Simulation summary

Formula & Space group & Functional & Computed band-gap energy [eV] \\
\hline
BaCaTiO4 & I4mm & HSE06 & 3.25 \\